Computed values

amorphous In-Zn oxide (In:Zn = 5:1), O atom (bonded to 3 In; 3.21 Å from the defect) at an O vacancy (charge 0; the missing O was bonded to 3 In and 1 Zn; nearest metals In at 2.0 Å, In at 2.2 Å, In at 2.5 Å, Zn at 3.3 Å and In at 3.5 Å)
functional: HSE06 on r2SCAN geometries
remark: such values missed their lab check; a learned potential made the glass; it may ionize in a larger cell
quadrupole coupling C_Q of ¹⁷O: 5.67 MHz

Cl-covered GaN(0001), θ = 0.75 per top Ga atom, one impact of a neutral 50 eV Ar atom, normal incidence, trajectory passing 1.65 Å from a Cl atom 1.8 Å above the top and 1.91 Å from a Cl atom 1.8 Å above the top, slab at 0 K, depth measured down from the host's highest atom, negative above it
functional: r2SCAN molecular dynamics
remark: the total energy wasn't well conserved; one trajectory, not a mean
gain in potential energy (at 664.4 fs): 18.13 eV